Calculated properties

formula	method	remark	thermodynamic threshold (T = 0 K) [eV]
gas-phase dissociative electron attachment e⁻ + SiCl2(NHtBu) → SiCl2 + NHtBu⁻	PBE0-D3(BJ)//ωB97X-D3(BJ)	not checked against measurements	2.03